{"compound": "Zn (zinc metal)", "space_group": "R-3m", "method": "DFT-r2SCAN", "bare Drude plasma energy [eV]": 9.05, "minimum principal-axis bare plasma energy ħω_p,min [eV]": 8.43, "lowest-energy plasmon [eV]": 11.93, "localized surface plasmon resonance quality factor −ε1/ε2 at 633 nm": 0.18, "αs (opaque sample) [%]": 23, "visible light transmission (VLT) through a 10 nm film [%]": 6, "experimental value": "Zn (P63/mmc): plasma energy 10 eV"}
{"compound": "Cr6CN", "space_group": "P-1", "method": "DFT-r2SCAN", "mean atoms-in-molecules (AIM) charge on Cr [e]": 0.57, "mean atoms-in-molecules (AIM) charge on C [e]": -1.76, "mean atoms-in-molecules (AIM) charge on N [e]": -1.68}
{"compound": "YAtBr2", "space_group": "C2/m", "method": "r2SCAN+rVV10 shifted to the HSE06 gap", "direct optical absorption onset E_onset at 1 μm⁻¹ [eV]": 4.13, "calculated absorption threshold measured from the band-gap energy [eV]": 0.32, "direct optical absorption onset E_onset at 10 μm⁻¹ [eV]": 4.20, "linear absorption coefficient (direct transitions, 589 nm) [per μm]": 0.00, "maximum theoretical PV efficiency for a 0.5-micrometer-thick absorber (direct absorption only) [%]": 0.0}
{"compound": "MnFeSe2", "space_group": "P-4m2", "method": "r2SCAN+rVV10", "shortest Fe–Se bond length [Å]": 2.47, "shortest Mn–Se bond length [Å]": 2.47}